Calculated properties

N on O's site in amorphous In-Ga-Zn oxide (In:Ga:Zn = 3:1:2), mean over sites by HISS (remark: a learned potential made the glass; not checked against measurements, and a related check on crystals missed; the sites that gave a value needn't be typical) → ΔE for filling V_O with ½N2 (q = 0 → -1, E_F = E_CBM, negative if favorable) 0.49 eV, ΔE for filling V_O with ½N2 (q = +2 → -1, E_F = E_CBM, negative if favorable) -0.07 eV
F on O's site in amorphous In-Ga-Zn oxide (In:Ga:Zn = 1:1:2), at an O site originally bonded to Ga at 1.90 Å, Zn at 2.08 Å, In at 2.09 Å, Zn at 2.25 Å by r²SCAN (remark: a learned potential made the glass; not checked against measurements; one site in one model; includes a lasting rearrangement of the glass) → ΔE for filling V_O with ½F2 (q = 0 → +1, E_F = E_CBM, negative if favorable) -3.93 eV, ΔE for filling V_O with ½F2 (q = +2 → +1, E_F = E_CBM, negative if favorable) -3.70 eV
chlorine-on-oxygen substitutional defect in amorphous indium-gallium-zinc oxide (In:Ga:Zn molar ratio of 2:1:2), O site with bonds of 1.94 Å to Ga, 1.98 and 1.99 Å to Zn and 2.22 Å to In before substitution by r²SCAN (remark: a learned potential made the glass; not checked against measurements; one site in one model) → ΔE for filling V_O with ½Cl2 (q = 0 → +1, E_F = E_CBM, negative if favorable) -2.60 eV, ΔE for filling V_O with ½Cl2 (q = +2 → +1, E_F = E_CBM, negative if favorable) -2.31 eV
N on O's site in amorphous Ga2O3, at an O site originally bonded to Ga at 1.79 Å, Ga at 1.86 Å, Ga at 1.98 Å by HISS (remark: a learned potential made the glass; not checked against measurements, and a related check on crystals missed; one site in one model) → ΔE for filling V_O with ½N2 (q = 0 → -1, E_F = E_CBM, negative if favorable) -1.07 eV, ΔE for filling V_O with ½N2 (q = +2 → -1, E_F = E_CBM, negative if favorable) -4.36 eV
N on O's site in amorphous In-Ga-Zn oxide (In:Ga:Zn = 1:2:1), at an O site originally bonded to Ga at 1.82 Å, Ga at 1.85 Å, Ga at 2.09 Å by HSE (remark: a learned potential made the glass; not checked against measurements, and a related check on crystals missed; one site in one model) → ΔE for filling V_O with ½N2 (q = 0 → -1, E_F = E_CBM, negative if favorable) 0.17 eV, ΔE for filling V_O with ½N2 (q = +2 → -1, E_F = E_CBM, negative if favorable) -0.99 eV
O-site Cl dopant in low-density a-InGaZnO4 (5.24 g/cc), parent site O, CN = 3: Ga (1.82 Å), Zn (1.90 Å), In (2.11 Å) by DD-PBE0 (remark: a learned potential made the glass; not checked against measurements; one site in one model) → ΔE for filling V_O with ½Cl2 (q = 0 → +1, E_F = E_CBM, negative if favorable) -1.32 eV, ΔE for filling V_O with ½Cl2 (q = +2 → +1, E_F = E_CBM, negative if favorable) -3.27 eV
fluorine-on-oxygen substitutional defect in amorphous indium-gallium-zinc oxide (In:Ga:Zn molar ratio of 1:3:6), original O-site coordination: 1 Ga + 3 Zn at 1.87, 1.97, 2.05 and 2.05 Å, respectively by r²SCAN (remark: a learned potential made the glass; not checked against measurements; one site in one model; includes a lasting rearrangement of the glass) → ΔE for filling V_O with ½F2 (q = 0 → +1, E_F = E_CBM, negative if favorable) -4.98 eV, ΔE for filling V_O with ½F2 (q = +2 → +1, E_F = E_CBM, negative if favorable) -4.61 eV
nitrogen substituting for oxygen in amorphous indium zinc oxide with In:Zn = 2:1, original O-site coordination: 1 Zn + 3 In at 1.98, 2.12, 2.12 and 2.59 Å, respectively by r²SCAN (remark: a learned potential made the glass; not checked against measurements, and a related check on crystals missed; one site in one model; in a larger cell the conduction band may take its electrons) → ΔE for filling V_O with ½N2 (q = 0 → -1, E_F = E_CBM, negative if favorable) 0.05 eV, ΔE for filling V_O with ½N2 (q = +2 → -1, E_F = E_CBM, negative if favorable) 2.10 eV
single Cl-for-O substitution in amorphous-phase In2O3, at the oxygen site with four indium nearest neighbours at 2.06, 2.13, 2.21 and 2.44 Å prior to defect formation by HSE (remark: a learned potential made the glass; not checked against measurements; one site in one model) → ΔE for filling V_O with ½Cl2 (q = 0 → +1, E_F = E_CBM, negative if favorable) -1.63 eV
fluorine substituting for oxygen in amorphous indium gallium oxide with In:Ga = 3:1, original O-site coordination: 1 Ga + 3 In at 1.95, 2.14, 2.26 and 2.45 Å, respectively by r²SCAN (remark: a learned potential made the glass; not checked against measurements; one site in one model) → ΔE for filling V_O with ½F2 (q = 0 → +1, E_F = E_CBM, negative if favorable) -5.00 eV, ΔE for filling V_O with ½F2 (q = +2 → +1, E_F = E_CBM, negative if favorable) -4.31 eV
nitrogen-on-oxygen substitutional defect in amorphous indium-gallium-zinc oxide (In:Ga:Zn molar ratio of 3:1:1), site-averaged value by DD-PBE0 (remark: a learned potential made the glass; not checked against measurements, and a related check on crystals missed; the sites that gave a value needn't be typical) → ΔE for filling V_O with ½N2 (q = +2 → -1, E_F = E_CBM, negative if favorable) 0.34 eV
fluorine-on-oxygen substitutional defect in amorphous indium-gallium-zinc oxide (In:Ga:Zn molar ratio of 1:1:4), O site, originally CN = 4 with r(Zn–O) = 1.97, 1.97 Å and r(In–O) = 2.08, 2.48 Å by HSE06 (relaxed in HSE06) (remark: a learned potential made the glass; not checked against measurements; one site in one model) → ΔE for filling V_O with ½F2 (q = 0 → +1, E_F = E_CBM, negative if favorable) -4.05 eV, ΔE for filling V_O with ½F2 (q = +2 → +1, E_F = E_CBM, negative if favorable) -4.42 eV
N on O's site in amorphous Ga-Zn oxide (Ga:Zn = 2:1), at an O site originally bonded to Ga at 1.84 Å, Ga at 1.88 Å, Zn at 1.96 Å by DD-PBE0 (remark: a learned potential made the glass; not checked against measurements, and a related check on crystals missed; one site in one model) → ΔE for filling V_O with ½N2 (q = 0 → -1, E_F = E_CBM, negative if favorable) -1.31 eV, ΔE for filling V_O with ½N2 (q = +2 → -1, E_F = E_CBM, negative if favorable) -3.60 eV
fluorine substituting for oxygen in amorphous gallium zinc oxide with Ga:Zn = 5:1, O site, originally CN = 4 with r(Ga–O) = 1.90, 1.92 Å and r(Zn–O) = 2.01, 2.12 Å by HISS (remark: a learned potential made the glass; not checked against measurements; one site in one model) → ΔE for filling V_O with ½F2 (q = 0 → +1, E_F = E_CBM, negative if favorable) -3.61 eV, ΔE for filling V_O with ½F2 (q = +2 → +1, E_F = E_CBM, negative if favorable) -6.19 eV
nitrogen-on-oxygen substitutional defect in amorphous indium-gallium-zinc oxide (In:Ga:Zn molar ratio of 2:1:3), O site with bonds of 1.86 Å to Ga, 1.99 and 2.07 Å to Zn and 2.24 Å to In before substitution by HISS (remark: a learned potential made the glass; not checked against measurements, and a related check on crystals missed; one site in one model) → ΔE for filling V_O with ½N2 (q = 0 → -1, E_F = E_CBM, negative if favorable) -0.57 eV
fluorine substituting for oxygen in amorphous indium gallium oxide with In:Ga = 1:2, O site originally coordinated by two Ga at 1.81 and 1.86 Å and one In at 2.06 Å by HSE06 (relaxed in HSE06) (remark: a learned potential made the glass; not checked against measurements; one site in one model) → ΔE for filling V_O with ½F2 (q = 0 → +1, E_F = E_CBM, negative if favorable) -3.63 eV, ΔE for filling V_O with ½F2 (q = +2 → +1, E_F = E_CBM, negative if favorable) -4.74 eV